First-principles data

r²SCAN predicts that Li4CrVTe2O12 in P1 has a main component Vzz of the EFG tensor at Cr of 1.89 ×10²¹ V/m², an asymmetry parameter of the electric field gradient at Cr of 0.48, a magnitude of e²qQ/h at the Cr site of 6.87 MHz, a Cr NQR frequency ν_NQR (highest line) of 3.56 MHz, a main component Vzz of the EFG tensor at V of -2.82 ×10²¹ V/m² and an asymmetry parameter of the electric field gradient at V of 0.27. r²SCAN+rVV10 gives Sb(HF₂)F₄ in C2/m, no. 12 a main component Vzz of the EFG tensor at Sb of 26.9 ×10²¹ V/m², an asymmetry parameter of the electric field gradient at Sb of 0.05, a magnitude of e²qQ/h at the Sb site of 354 MHz, a Sb NQR frequency ν_NQR (highest line) of 106 MHz, a main component Vzz of the EFG tensor at H of 0.98 ×10²¹ V/m² and an asymmetry parameter of the electric field gradient at H of 0.23. r²SCAN gives Ni21Si2B6 in Fm-3m a main component Vzz of the EFG tensor at Si of 0.00 ×10²¹ V/m², a main component Vzz of the EFG tensor at B of 0.30 ×10²¹ V/m², an asymmetry parameter of the electric field gradient at B of 0.00, a magnitude of e²qQ/h at the B site of 0.297 MHz and a B NQR frequency ν_NQR (highest line) of 0.149 MHz. r²SCAN+U gives CdPu4O12 in C2/m a main component Vzz of the EFG tensor at Cd of 25.4 ×10²¹ V/m² and an asymmetry parameter of the electric field gradient at Cd of 0.60. r²SCAN predicts that Li₈Sb₂Se in Immm, no. 71 has a main component Vzz of the EFG tensor at Sb of -4.91 ×10²¹ V/m², an asymmetry parameter of the electric field gradient at Sb of 0.21, a magnitude of e²qQ/h at the Sb site of 64.4 MHz, a Sb NQR frequency ν_NQR (highest line) of 19.2 MHz, a main component Vzz of the EFG tensor at Se of 5.58 ×10²¹ V/m² and an asymmetry parameter of the electric field gradient at Se of 0.60. r²SCAN gives PrIrGe in Pnma a main component Vzz of the EFG tensor at Ge of 4.68 ×10²¹ V/m², an asymmetry parameter of the electric field gradient at Ge of 0.82, a magnitude of e²qQ/h at the Ge site of 22.2 MHz and a Ge NQR frequency ν_NQR (highest line) of 3.49 MHz. r²SCAN predicts that CaPd2In5 in Immm has a main component Vzz of the EFG tensor at Ca of 2.53 ×10²¹ V/m², an asymmetry parameter of the electric field gradient at Ca of 0.20, a magnitude of e²qQ/h at the Ca site of 2.49 MHz, a Ca NQR frequency ν_NQR (highest line) of 0.532 MHz, a main component Vzz of the EFG tensor at Pd of 1.91 ×10²¹ V/m² and an asymmetry parameter of the electric field gradient at Pd of 0.47. r²SCAN gives Sr₂BiInO₆ in Pn3̄, no. 201 a main component Vzz of the EFG tensor at Bi of -0.76 ×10²¹ V/m², an asymmetry parameter of the electric field gradient at Bi of 0.00, a magnitude of e²qQ/h at the Bi site of 7.77 MHz, a Bi NQR frequency ν_NQR (highest line) of 1.29 MHz, a main component Vzz of the EFG tensor at In of -0.49 ×10²¹ V/m² and an asymmetry parameter of the electric field gradient at In of 0.00. r²SCAN predicts that Ag₂Zn₃Al₇ in P2/m, no. 10 has a main component Vzz of the EFG tensor at Ag of -3.02 ×10²¹ V/m² and an asymmetry parameter of the electric field gradient at Ag of 0.75. r²SCAN predicts that Na₃Ca₂TaO₆ in C2/m, no. 12 has a main component Vzz of the EFG tensor at Ca of 2.89 ×10²¹ V/m², an asymmetry parameter of the electric field gradient at Ca of 0.19, a magnitude of e²qQ/h at the Ca site of 2.85 MHz, a Ca NQR frequency ν_NQR (highest line) of 0.609 MHz, a main component Vzz of the EFG tensor at Ta of -5.54 ×10²¹ V/m² and an asymmetry parameter of the electric field gradient at Ta of 0.99. r²SCAN gives Au₂PdSn in I4̄m2, no. 119 a main component Vzz of the EFG tensor at Pd of 1.88 ×10²¹ V/m², an asymmetry parameter of the electric field gradient at Pd of 0.00, a magnitude of e²qQ/h at the Pd site of 30.0 MHz, a Pd NQR frequency ν_NQR (highest line) of 9.00 MHz, a main component Vzz of the EFG tensor at Sn of -1.35 ×10²¹ V/m² and an asymmetry parameter of the electric field gradient at Sn of 0.00. r²SCAN predicts that Ba₂CaUO₆ in P2₁/c, no. 14 has a main component Vzz of the EFG tensor at Ba of -7.06 ×10²¹ V/m², an asymmetry parameter of the electric field gradient at Ba of 0.06, a magnitude of e²qQ/h at the Ba site of 40.3 MHz, a Ba NQR frequency ν_NQR (highest line) of 20.2 MHz, a main component Vzz of the EFG tensor at Ca of -0.51 ×10²¹ V/m² and an asymmetry parameter of the electric field gradient at Ca of 0.69.